First-principles data

Calculations on neutral Fe on the Pt site (next to 8 Fe and 4 Pt) in Pt3Fe5 in Cmmm, orthorhombic (32-atom supercell, Pt-rich conditions) with LDA (remark: doubtful: it includes the strain energy of another functional's geometry) yield an E_form of 1.1 eV. With r²SCAN, we obtain for a neutral vacancy on the S sublattice (site 2 of 3) in Pb2SSe in Pm, monoclinic (24-site supercell, all Δμ = 0 relative to the elemental phases) an E_form of 2.4 eV. With HSE, we obtain for a neutral vacancy on the N sublattice (site 4 of 4) in In3N2As in Cm, monoclinic (36-site supercell, all Δμ = 0 relative to the elemental phases) (remark: doubtful: it includes the strain energy of another functional's geometry) an E_form of 1.2 eV. Calculations on a neutral vacancy on the H sublattice in Zn-kapellasite (H6Cu3ZnO6Cl2) (36-site supercell, all Δμ = 0 relative to the elemental phases) with GGA-PBEsol yield an E_form of 1.9 eV. With LDA, we obtain for a neutral interstitial N atom in RhSrBaGe in R3m, rhombohedral (28-site supercell, all Δμ = 0 relative to the elemental phases) (remark: doubtful: it includes the strain energy of another functional's geometry) an E_form of 0.4 eV. Calculations on a neutral Cu vacancy (4-fold site) in CaCu2Al2 in I4/mmm (30-atom cell, from the pure elements) with GGA-PBEsol yield an E_form of 0.5 eV. With GGA-PBEsol, we obtain for neutral Ge on the Al site in Al3AgLa3Ge2 in P31m, trigonal (27-site supercell, all Δμ = 0 relative to the elemental phases) an E_form of -0.1 eV. With r²SCAN, we obtain for a neutral Li interstitial in TaNbSi3C5 in P3m1 (40-atom cell, from the pure elements) an E_form of 0.7 eV. With GGA-PBEsol, we obtain for a neutral Rb vacancy in RbVBr3 in P63/mmc (30-atom cell, from the pure elements) an E_form of 1.6 eV. Calculations on a neutral interstitial N atom in Ti5Si3O in P6_3/mcm, hexagonal (36-site supercell, all Δμ = 0 relative to the elemental phases) with r2SCAN+rVV10 yield an E_form of -0.2 eV. With r²SCAN, we obtain for a neutral vacancy on the Zn sublattice (site 2 of 3) in Zn9Hf2La in R-3m, rhombohedral (36-site supercell, all Δμ = 0 relative to the elemental phases) an E_form of 0.8 eV. Calculations on neutral S on the Pt site (site 2 of 2) in Pt2SnHfS8 in P1, triclinic (24-site supercell, all Δμ = 0 relative to the elemental phases) with r2SCAN+D3(BJ) yield an E_form of 3.0 eV. Calculations on neutral Ni on the Pd site (next to 2 Co, 4 Fe, 4 Ni and 2 Pd) in Ni6Pd2CoFe3 in Pm, monoclinic (24-site supercell, all Δμ = 0 relative to the elemental phases) with r2SCAN+rVV10 (remark: doubtful: it includes the strain energy of another functional's geometry) yield an E_form of 0.0 eV. Calculations on a neutral Au interstitial in Au2Pt in I4/mmm, tetragonal (27-atom supercell, Pt-rich conditions) with r2SCAN-L (remark: doubtful: it includes the strain energy of another functional's geometry) yield an E_form of 6.7 eV. With HSE, we obtain for a neutral vacancy on the Sr sublattice in Bi2Pd2Sr in P-1, triclinic (30-site supercell, all Δμ = 0 relative to the elemental phases) (remark: doubtful: it includes the strain energy of another functional's geometry) an E_form of 3.4 eV. Calculations on a neutral vacancy on the S sublattice (site 1 of 3) in ZnCdSSe in Pmm2, orthorhombic (24-site supercell, all Δμ = 0 relative to the elemental phases) with HSE (remark: doubtful: it includes the strain energy of another functional's geometry) yield an E_form of 3.1 eV. Calculations on a neutral O interstitial in ScRhNi2B in P4/mmm (30-atom cell, from the pure elements) with GGA-PBEsol yield an E_form of -2.8 eV. With r2SCAN+SOC, we obtain for a neutral vacancy on the Pt sublattice (site 3 of 3) in Ga3ZnPt4La2 in P-4m2, tetragonal (30-site supercell, all Δμ = 0 relative to the elemental phases) (remark: doubtful: it includes the strain energy of another functional's geometry) an E_form of 2.4 eV. Calculations on neutral Ta on the Pd site (site 3 of 4) in Pd9Ta2Mg in P4/mmm, tetragonal (24-site supercell, all Δμ = 0 relative to the elemental phases) with HSE (remark: doubtful: it includes the strain energy of another functional's geometry) yield an E_form of 1.5 eV. With PBEsol+D3(BJ), we obtain for neutral Sb on the Al site in BiAl2SbO8 in Cmmm, orthorhombic (24-site supercell, all Δμ = 0 relative to the elemental phases) (remark: doubtful: it includes the strain energy of another functional's geometry) an E_form of 4.7 eV. With r²SCAN, we obtain for a neutral Na-on-Ag antisite in NaAgIn2Te4 in I-4 (32-atom cell, from the pure elements) an E_form of -1.5 eV. With r²SCAN, we obtain for a neutral C vacancy in Sc3C2 in P-3m1 (35-atom cell, C-rich) an E_form of 0.9 eV. With rMS-RPBEl, we obtain for neutral Pd on the Sb site (10-fold site) in Pd4Sr3Sb4 in Pmmm, orthorhombic (33-site supercell, all Δμ = 0 relative to the elemental phases) (remark: doubtful: it includes the strain energy of another functional's geometry) an E_form of 1.6 eV. Calculations on a neutral Ti-on-Ba antisite (site 1 of 2) in Ba3Ti2MnO9 in P-3m1 (45-atom cell, from the pure elements) with r2SCAN+rVV10 (remark: doubtful: the cell's symmetry or starting geometry may have kept it from a lower structure) yield an E_form of 4.4 eV. Calculations on a neutral Au-on-Cu antisite in AuCuIn4 in P4/mmm (24-atom cell, from the pure elements) with vdW-DF2 (remark: doubtful: it includes the strain energy of another functional's geometry) yield an E_form of 0.0 eV. With r²SCAN, we obtain for a neutral Al interstitial in AlGa2InO6 in R-3, rhombohedral (40-site supercell, all Δμ = 0 relative to the elemental phases) an E_form of 1.0 eV. Calculations on a neutral vacancy on the Zn sublattice (5-fold site) in Al4Zn3MgBa2 in P-4m2, tetragonal (30-site supercell, all Δμ = 0 relative to the elemental phases) with HSE (remark: doubtful: it includes the strain energy of another functional's geometry) yield an E_form of 1.4 eV. With GGA-PBEsol, we obtain for a neutral vacancy on the Cu sublattice (4-fold site) in ZnCu3Ca2Ge4 in P-4m2, tetragonal (30-site supercell, all Δμ = 0 relative to the elemental phases) an E_form of 1.2 eV. Calculations on a neutral vacancy on the Ti sublattice in Nb3TaTi in P-1, triclinic (30-site supercell, all Δμ = 0 relative to the elemental phases) with GGA-PBEsol yield an E_form of 3.0 eV. With HSE, we obtain for a neutral vacancy on the H sublattice in HPbOI in C2/m, monoclinic (32-site supercell, all Δμ = 0 relative to the elemental phases) (remark: doubtful: it includes the strain energy of another functional's geometry) an E_form of 2.9 eV. Calculations on a neutral interstitial N atom in CuPt5P in P4/mmm, tetragonal (28-site supercell, all Δμ = 0 relative to the elemental phases) with LDA (remark: doubtful: it includes the strain energy of another functional's geometry) yield an E_form of 0.7 eV. Calculations on neutral Ag on the Au site in ZnAgAu2 in P4/mmm, tetragonal (32-site supercell, all Δμ = 0 relative to the elemental phases) with r2SCAN+SOC (remark: doubtful: it includes the strain energy of another functional's geometry) yield an E_form of 0.2 eV.